tetragonal Ba2SrH4(CN2) (P4/mbm)
functional: r2SCAN meta-GGA
bulk modulus: 42 GPa

tetragonal CoAsO4 (I41md)
functional: r2SCAN+U
bulk modulus: 246 GPa